First-principles data

Calculations on Si2Cl6 adsorbed on a full inhibitor layer of butanethiol (bound by BuSH → C4H9S* + ½ H2; 6.1 per nm²), less one molecule per cell, on W(110) (clean surface) (A = 1.48 nm² per cell) with r2SCAN+rVV10 (remark: the reference layer relaxed to a lower form) yield a shortest distance from the molecule's Cl to an inhibitor's C of 3.32 Å, a height of the precursor Si atom above the topmost heavy atom of the undisturbed layer of 1.5 Å and a net Bader charge of the adsorbed molecule of 0.01 e.